DFT results

Crystal  Space group  Functional  First-neighbor distance r(Mg–Pd) [Å]  First-neighbor distance r(Pd–Al) [Å]  First-neighbor distance r(Pt–Al) [Å]
MgPdPtAl  F-43m, no. 216  DFT (r2SCAN)  2.68  2.68  2.68